Calculated properties

| crystal | space group | system | method | remark | result |
|---|---|---|---|---|---|
| gas-phase addition WOF4 + SiCl(CH3)3 → W(Si(CH3)3(O))ClF4 | - | - | PW6B95-D3(BJ)//ωB97X-D3(BJ) | not checked against measurements | enthalpy change of the reaction at 298 K -51.9 kJ mol⁻¹ |
| single Cu_N substitution 4.3 Å below the (100) surface of TiN | - | - | r2SCAN+rVV10 on rescaled rev-vdW-DF2 geometries | the same calculation in rev-vdW-DF2 missed its lab check on pure metals; run without spin, though it may be magnetic | substitution energy E_sub, Cu on N site, μ_Cu = μ(bulk Cu), μ_N = μ(NH₃, gas) − 3/2 μ(H₂) 5.80 eV |
| InGaZnO₄ with an amorphous structure | - | reaction Ga-O + NH3 → Ga-NH2 + H-O of one molecule with one Ga-O bond, at one 2 Å bond of the attacked GaO5 unit, selected for low transition-state energy, the leaving O bound to 2 Ga and 2 In at 93°, 100° and 121° from the bond | transition-state theory on r2SCAN+rVV10 | not checked against measurements; a learned potential made the glass; other bonds change too; may be several orders of magnitude too high; the search is unsure in glasses with a metal; includes the molecule's move from another atom, where it may react more easily; rough, as the saddle's unstable mode wasn't resolved; the attacked bond doesn't fully break; no tunnelling or back reaction | log10 of the rate constant in s⁻¹ from the pre-reaction complex at 25 °C -5.3 |
| gallium nitride | - | complex of a Si-for-Ga substitution and F at an interstitial site, charge 0, Cs symmetry, local vibrational mode: the highest of 10 found about its light atoms | r2SCAN | further local modes may be missing | fractional contribution to the kinetic energy of the mode from one nitrogen atom located 1.84 Å from the defect silicon 0.81; kinetic energy distribution (KED) fraction for the F atom in the defect 0.10 |
| gaseous Pd(acac)2 | - | name: bis(acetylacetonato)palladium | G0W0@ωB97X-D3(BJ)//ωB97X-D3(BJ) | not checked against measurements | binding energy of occupied level 13, counted from the highest, with levels of like energy grouped 13.1 eV; binding energy of occupied level 14, counted from the highest, with levels of like energy grouped 13.5 eV; binding energy of occupied level 15, counted from the highest, with levels of like energy grouped 13.7 eV; binding energy of occupied level 16, counted from the highest, with levels of like energy grouped 14.2 eV; binding energy of occupied level 17, counted from the highest, with levels of like energy grouped 14.3 eV; binding energy of occupied level 18, counted from the highest, with levels of like energy grouped 14.3 eV |
| amorphous In2O3 | - | O atom (bonded to 4 In; 2.85 Å from the defect) at interstitial H (charge -1; as a hydroxyl; nearest metals In at 2.4 Å, In at 2.5 Å, In at 2.7 Å, In at 2.9 Å and In at 2.9 Å) | LAK on r2SCAN geometries | such values missed their lab check; a learned potential made the glass; it may ionize in a larger cell; metals trap two of the electrons, and in HSE06 such forms are almost never as stable as charge +1; includes a lasting rearrangement of the glass | nuclear quadrupole coupling constant C_Q of ¹⁷O 2.23 MHz |
| zinc oxide | - | Os-for-Zn substitution, charge +3, spin 1/2, about Cs symmetry, nucleus: Os with 5 O at 1.79 to 2.07 Å, part of the defect and with the most spin | HSE06 | transition-metal guests' couplings missed their lab check; much of the isotropic part may be the PAW potential's error; the PAW potential made test molecules' isotropic parts too large; the orbital term is left out, and may be large; the isotropic part lacks core polarization; in a test radical the isotropic part was over 25% off the all-electron value | principal ¹⁸⁹Os hyperfine coupling constant (smallest in magnitude) -194 MHz; ¹⁸⁹Os A-tensor principal component (middle by magnitude) -271 MHz; strongest principal component of the osmium-189 hyperfine interaction -472 MHz |
| saturated AlN(101̄0) with one Al–NH₂ bond per topmost Al and one N–H bond per topmost N | - | band of the Al-N stretch of NH2 bonded to Al (mixed with the motion of the slab's own bonds; the lower in wavenumber of 2 such; 5 modes per cell) at the reacting site before the step N-H* + MoO2Cl2 → N-MoO2Cl* + HCl, cell covering 0.9 square nanometres | PBEsol | not checked against measurements | out-of-plane IR intensity per cell 0.2 km/mol |
| unterminated 4H-SiC(112̄0) surface | - | surface Si atom (bonded to 3 C, and to O of the adsorbate; level with the adsorbate-free surface's top heavy atom) beside reacted MeOH (split into CH3O (on Si) and H (on C)), at a coverage of 0.93/nm² | r2SCAN on r2SCAN+rVV10 geometries | other products may be lower | ground-state Bader charge of Si 2.90 e; QTAIM charge of Si in the presence of the core hole, including the hole's charge 2.26 e |
| amorphous multicomponent oxide with In, Ga and Zn cations in a mole ratio of 2:1:3 | - | In atom (bonded to 6 O at 2.08 to 2.41 Å), defect-free, melt-quenched sample 5 | r2SCAN | such values missed their lab check, which had only other elements; a learned potential made the glass | ¹¹⁵In C_Q 182 MHz; EFG tensor asymmetry 0.54 |
| amorphous ternary oxide containing indium and gallium in a mole ratio of 2 to 1 | - | In atom (bonded to 5 O; 2.97 Å from the defect) at an O vacancy with one H 4.4 Å away (charge +1; as H on metal; the missing O was bonded to 1 In and 2 Ga; the metals nearest to the vacant site are Ga at 2.1 Å, Ga at 2.5 Å, In at 2.7 Å, In at 3.1 Å and Ga at 3.2 Å) | r2SCAN | such values missed their lab check, which had only other elements; a learned potential made the glass | ¹¹⁵In C_Q 264 MHz; EFG tensor asymmetry 0.37 |
| 2H-molybdenum ditelluride | P6₃/mmc | Ge-for-Mo substitution | r2SCAN+rVV10 | - | Q_Bader(Ge), q = +2 0.18 e; Q_Bader(Ge), q = 0 0.22 e; Q_Bader(Ge), q = -1 0.25 e; Q_Bader(Ge), q = -2 0.25 e |
| o-hafnium oxide | Pca2₁ | complex of a C-for-O substitution and a N-for-O substitution, charge 0, spin 1/2, on the O site with 4 Hf at a mean 2.18 Å and the O site with 4 Hf at a mean 2.18 Å, about C1 symmetry, nucleus: Hf with 6 O at 2.07 to 2.22 Å and 1 C at 2.37 Å, 2.37 Å from the atom with the most spin | DD-PBE0 on HSE06 geometries | the electron may be partly the host's own | site spin magnetisation (Voronoi-cell integration) 0.061 electrons |
| M-phase (P21/c) HfO₂ (001) film with 6 layers of metal ions and vacuum on both sides | - | (2×1) slab cell, clean, 1 Ba-for-Hf substitution and 1 V_O per 53 Å² surface unit cell, dopants in the surface cation plane | r2SCAN+rVV10 | not checked against measurements; includes a lasting rearrangement of the host | incorporation energy per Ba dopant from rocksalt BaO, with monoclinic HfO₂ as by-product -1.876 eV per Ba; change in E_vac(dopant side) − E_vac(far side) due to doping -1.85 eV |
| the aqueous oxidation of the Si-H bond of SiH(SiH3)F-H (a cluster model of silicon) by HO2⁻ | - | 3 further explicit waters, etchant at 1 mol/L, multistep oxidation | ωB97M-V/C-PCM//B3LYP-D4 | this method missed its lab check; probably too high, as this functional overestimates saddles with a long O-O bond | Gibbs energy of activation at 25 °C taken as the largest increase from the reactants or any preceding minimum 78.1 kJ mol⁻¹; lg(k/s⁻¹) per bond from Eyring theory at 25 °C and c(etchant) = 1 mol/L -0.9 |
| silicon | - | complex of a substitutional Ga impurity and a substitutional Zn impurity, overall spin moment 1 μB when the defect charge is 0, 0 μB when it is -1 | HSE06 | such energies were too low in their lab check | vertical photoluminescence energy for electron capture at charge 0 0.83 eV; vertical electron photoionization energy of the defect in charge state -1 0.97 eV; vertical PL energy, valence band hole captured by the defect at q = -1 0.17 eV; optical ionization energy (vertical) for hole detrapping from charge 0 0.31 eV |
| reaction Ni(NO)* → Ni* + NO* on Al-terminated NiAl(100) | - | - | optB88-vdW//rev-vdW-DF2 | the same calculation in rev-vdW-DF2 missed its lab check | activation energy from the adsorbed reactant 0.83 eV |
| α-cristobalite SiO₂(101) with 4.9 Q³ silanols/nm² | - | C atom (in a molecule with no bond to the surface; bonded to H, 2 C and Ir; C-C 1.43 Å, C-Ir 2.27 Å; one of 4 alike) of intact adsorbed (1,5-cyclooctadiene)(ethylcyclopentadienyl)iridium, at a coverage of 0.61/nm² | PBEsol ΔSCF on r2SCAN+rVV10 geometries | not checked against measurements | core-level C 1s binding-energy shift (relative to C bonded to H, 2 C and Ir in gaseous Ir(EtCp)(cod), a mean over 4 such atoms) 0.12 eV |
| third transition state in the aqueous cleavage of the Si-N bond of SiF₃-N(CH₃)₂ (a cluster model of SiCN) by HF with H₃O⁺ | - | 3 further explicit waters, etchant at 1 mol/L, its parts already together, associative path; at this point: Si-N breaks and H transfer | B3LYP-D4/C-PCM | - | Si(central)–N(leaving) bond length 2.702 Å; imag. freq. (abs. value) 156 1/cm |
| B-tantalum pentoxide | - | B-for-O substitution, 8f Wyckoff site, 2 Ta neighbours, mean distance 1.92 Å | G0W0 from r2SCAN + r2SCAN relaxation energies | a charge may not be stable; the host's gap is unsure; the carriers probably lie mostly on the host's atoms; a doubtful quasiparticle; not converged with the cell's size; not checked against measurements | (-2/-3) CTL above the VBM 4.91 eV |
| molybdenum disulfide | P6₃/mmc | polytype 2H, shear plane (0001), shear direction [11̄00], other σij = 0 | rev-vdW-DF2 | - | τ_true(γ = 1.4%) 0.22 GPa; τ_true(γ = 2.4%) 0.38 GPa; τ_true(γ = 3%) 0.44 GPa; τ_true(γ = 3.5%) 0.50 GPa; τ_true(γ = 4.4%) 0.55 GPa; τ_true(γ = 5.2%) 0.59 GPa |
| CaF2 | Fm-3m | vacancy of F, net spin 1 μB at charge 0 and 0 μB at charge -1 | HISS | such values missed their lab check | vertical electron photoionization energy of the defect in charge state -1 2.35 eV; vertical PL energy, valence band hole captured by the defect at q = -1 8.24 eV |
| an extra Au atom in amorphous Cu50Zr50 | - | relaxed from the largest voids, mean over sites | RPBE on r2SCAN geometries | the same calculation in r2SCAN missed its lab check; a learned potential made the glass; other atoms move most in some hops; single hops understate the barrier to diffusion | activation energy of the lowest-barrier elementary jump 0.86 eV |
| bare Cu(100) | - | ordered monolayer of the amine C6H7N (R-NH2 → RNH2*, R = phenyl) | BEEF-vdW on rev-vdW-DF2 geometries | not checked against measurements; a small difference, which magnifies errors; at one density or more, not every molecule is bonded to the surface | reaction energy per additional molecule as coverage goes from 3.94 to 4.51 nm⁻² (negative if favourable) -0.1 eV; reaction energy per additional molecule as coverage goes from 4.51 to 5.26 nm⁻² (negative if favourable) -0.7 eV |